Simulation summary

## Sc3PbBiTe [P63mc]
r²SCAN+rVV10 results
density: 7.06 g/cm³
energy above competing phases: 42 meV/atom
cohesive energy: 4.36 eV/atom
states at Fermi level: 0.54 per eV per atom